With HSE06, we obtain for Au2CuAs in No. 123 (remark: doubtful: it includes the strain energy of another functional's geometry) a formation energy per atom of 0.11 eV/atom.
With SG4, we obtain for Rh4CuAl3 in No. 166 (remark: doubtful: it includes the strain energy of another functional's geometry) a formation energy per atom of -0.84 eV/atom.
Calculations on Co2Ru2Ni3 in No. 160 with BEEF-vdW (remark: doubtful: it includes the strain energy of another functional's geometry) yield a formation energy per atom of 0.14 eV/atom.
Calculations on Pd3Si4 in No. 12 with r2SCAN yield a formation energy per atom of -0.28 eV/atom.
Calculations on Hf3NbO8 in No. 65 with LDA yield a formation energy per atom of -3.52 eV/atom.
With r2SCAN, we obtain for Hg2MgSTe2 in I-4m2 a formation energy per atom of -0.48 eV/atom.
Calculations on Ca2LiGa3Al4 in No. 115 with r2SCAN yield a formation energy per atom of -0.36 eV/atom.
Calculations on Ti3VCN in No. 38 with r2SCAN (remark: doubtful: it includes the strain energy of another functional's geometry) yield a formation energy per atom of -1.07 eV/atom.
With r2SCAN, we obtain for ordered W0.5Mo0.5N in No. 187 a formation energy per atom of -0.30 eV/atom.
Calculations on ordered In0.8Ga0.2N in No. 82 with r2SCAN (remark: doubtful: two programs disagree under PBEsol) yield a formation energy per atom of -0.18 eV/atom.
Calculations on CdTiTeO6 in P-31m with PBEsol yield a formation energy per atom of -1.64 eV/atom.
Calculations on Ba2ScBiHf2O9 in Cmmm with r2SCAN yield a formation energy per atom of -3.25 eV/atom.
With SevenNet-l3i5 (machine-learned potential), we obtain for Ag2CaSnO4 in P2/m a formation energy per atom of -1.33 eV/atom.
Calculations on TaNbSn2Se6Te2 in P3m1 with r²SCAN+rVV10 yield a formation energy per atom of -0.54 eV/atom.
Calculations on ZrTi4Co in No. 123 with SevenNet-l3i5 (machine-learned potential) yield a formation energy per atom of -0.13 eV/atom.
Calculations on In3PAsSb in Pm with SOGGA (remark: doubtful: it includes the strain energy of another functional's geometry) yield a formation energy per atom of -0.08 eV/atom.
Calculations on SrMg2Te3 in No. 164 with HSE06 yield a formation energy per atom of -1.25 eV/atom.
With PBEsol, we obtain for AlSn in P-6m2 a formation energy per atom of 0.11 eV/atom.
With MACE-MPA-0 (machine-learned potential), we obtain for TlLuTe2 in P63/mmc a formation energy per atom of -1.04 eV/atom.
With SevenNet-0 (machine-learned potential), we obtain for Rh3Zn2In in No. 123 a formation energy per atom of -0.43 eV/atom.
With PET-OMAD-S (machine-learned potential), we obtain for Ag2CaCl4 in No. 12 a formation energy per atom of -1.28 eV/atom.
Calculations on CuInTe2 in No. 122 with PBEsol yield a formation energy per atom of -0.22 eV/atom. As measured, it has a formation enthalpy of -107.1 kJ/mol.
With r2SCAN, we obtain for Rb3TaSe4 in No. 217 a formation energy per atom of -1.32 eV/atom.
With r²SCAN+rVV10, we obtain for MgWSe4 in No. 13 (remark: doubtful: it includes the strain energy of another functional's geometry) a formation energy per atom of -0.52 eV/atom.
Calculations on Zn6STe5 in P3m1 with HSE06 yield a formation energy per atom of -0.62 eV/atom.
With r2SCAN, we obtain for CaSnBi2O8 in Imm2 a formation energy per atom of -1.52 eV/atom.
Calculations on Ca4Sn3O10 in I4/mmm with r2SCAN yield a formation energy per atom of -2.47 eV/atom.
Calculations on CoPt4Ge3 in No. 139 with PBEsol yield a formation energy per atom of -0.16 eV/atom.
Calculations on In2Ga2Al3P7 in R3m with LDA (remark: doubtful: it includes the strain energy of another functional's geometry) yield a formation energy per atom of -0.41 eV/atom.
Calculations on InHO in No. 2 with RPA@r²SCAN (remark: doubtful: it includes the strain energy of another functional's geometry) yield a formation energy per atom of -0.82 eV/atom.
With PBEsol, we obtain for MgAgAlTe3 in Cm a formation energy per atom of -0.45 eV/atom.
Calculations on In5Al2As3Sb4 in R3m with PET-OMAD-S (machine-learned potential) yield a formation energy per atom of -0.14 eV/atom.